Simulation summary

Calculations on Ag2 Ca1 F8 Sn1 in P2/m, monoclinic with r2SCAN meta-GGA yield an elastic constant (C44) of 15.6 GPa, an elastic constant (C55) of 15.0 GPa, an elastic constant (C66) of 29.1 GPa, an elastic constant (C15) of -1.3 GPa, an elastic constant (C25) of -2.5 GPa and an elastic constant (C35) of -7.3 GPa.
With r2SCAN meta-GGA, we obtain for Sr1 Zn2 in Imma, orthorhombic an elastic constant (C44) of 18.0 GPa, an elastic constant (C55) of 21.7 GPa and an elastic constant (C66) of 7.1 GPa.
With r2SCAN+rVV10, we obtain for Bi2CuMnSe5 in Cmc21 an elastic constant (C11) of 62.3 GPa, an elastic constant (C12) of 7.5 GPa, an elastic constant (C13) of 29.7 GPa, an elastic constant (C22) of 36.2 GPa, an elastic constant (C23) of 17.4 GPa and an elastic constant (C33) of 54.5 GPa.
Calculations on Bi2 Mg1 O5 in P21/c, monoclinic with r2SCAN meta-GGA yield an elastic constant (C44) of 37.4 GPa, an elastic constant (C55) of 26.4 GPa, an elastic constant (C66) of 35.0 GPa, an elastic constant (C15) of -1.0 GPa, an elastic constant (C25) of 1.7 GPa and an elastic constant (C35) of 26.2 GPa.
Calculations on I1 Nd3 S8 Si2 in C2/c, monoclinic with r2SCAN meta-GGA yield an elastic constant (C44) of 32.2 GPa, an elastic constant (C55) of 16.8 GPa, an elastic constant (C66) of 30.3 GPa, an elastic constant (C15) of 1.2 GPa, an elastic constant (C25) of -7.7 GPa and an elastic constant (C35) of -12.1 GPa.
Calculations on BaLa5P6 in C2/m with r2SCAN+rVV10 yield an elastic constant (C11) of 111 GPa, an elastic constant (C12) of 43.3 GPa, an elastic constant (C13) of 53.6 GPa, an elastic constant (C22) of 112 GPa, an elastic constant (C23) of 53.1 GPa and an elastic constant (C33) of 101 GPa.
Calculations on In7 Mg4 Sn1 in P-1, triclinic with r2SCAN meta-GGA yield an elastic constant (C24) of -1.0 GPa, an elastic constant (C25) of 0.7 GPa, an elastic constant (C26) of -0.3 GPa, an elastic constant (C34) of 0.0 GPa, an elastic constant (C35) of -0.1 GPa and an elastic constant (C36) of 0.1 GPa.
Calculations on C15H8ClFO2 in P-1 with r2SCAN+rVV10 yield an elastic constant (C24) of 1.5 GPa, an elastic constant (C25) of 0.1 GPa, an elastic constant (C26) of 1.1 GPa, an elastic constant (C34) of -5.9 GPa, an elastic constant (C35) of -1.1 GPa and an elastic constant (C36) of -1.4 GPa.
With r2SCAN+U, we obtain for rutile VO2 in P42/mnm an elastic constant (C11) of 354 GPa, an elastic constant (C12) of 228 GPa, an elastic constant (C13) of 193 GPa, an elastic constant (C33) of 442 GPa, an elastic constant (C44) of 143 GPa and an elastic constant (C66) of 252 GPa.
With r2SCAN meta-GGA, we obtain for sanguite (KCuCl3) an elastic constant (C11) of 25.1 GPa, an elastic constant (C12) of 10.9 GPa, an elastic constant (C13) of 13.2 GPa, an elastic constant (C22) of 38.9 GPa, an elastic constant (C23) of 15.5 GPa and an elastic constant (C33) of 27.2 GPa.
Calculations on Sr2AuGa in P21/m with r2SCAN meta-GGA yield an elastic constant (C44) of 12.8 GPa, an elastic constant (C55) of 14.6 GPa, an elastic constant (C66) of 13.9 GPa, an elastic constant (C15) of 2.1 GPa, an elastic constant (C25) of -2.0 GPa and an elastic constant (C35) of -4.4 GPa.
Calculations on Cl2 Ga1 H1 in C2/c, monoclinic with r2SCAN+rVV10 yield an elastic constant (C46) of -1.4 GPa.
With r2SCAN meta-GGA, we obtain for Ge1 In1 Sr1 Zn2 in I4mm, tetragonal an elastic constant (C11) of 95.9 GPa, an elastic constant (C12) of 33.1 GPa, an elastic constant (C13) of 33.4 GPa, an elastic constant (C33) of 109 GPa, an elastic constant (C44) of 32.2 GPa and an elastic constant (C66) of 31.0 GPa.
Calculations on Au2 Se2 Sr1 in I41/amd, tetragonal with r2SCAN+rVV10 yield an elastic constant (C11) of 66.4 GPa, an elastic constant (C12) of 11.0 GPa, an elastic constant (C13) of 29.2 GPa, an elastic constant (C33) of 104 GPa, an elastic constant (C44) of 2.8 GPa and an elastic constant (C66) of 6.8 GPa.
With r2SCAN meta-GGA, we obtain for Sr4Ca3Rh2 in C2/m an elastic constant (C11) of 31.5 GPa, an elastic constant (C12) of 16.8 GPa, an elastic constant (C13) of 14.5 GPa, an elastic constant (C22) of 43.3 GPa, an elastic constant (C23) of 16.3 GPa and an elastic constant (C33) of 29.5 GPa.
With r2SCAN+rVV10, we obtain for B1 Ba1 S3 in P1, triclinic an elastic constant (C44) of 18.7 GPa, an elastic constant (C55) of 13.4 GPa, an elastic constant (C66) of 6.6 GPa, an elastic constant (C14) of 6.1 GPa, an elastic constant (C15) of 1.4 GPa and an elastic constant (C16) of -1.5 GPa.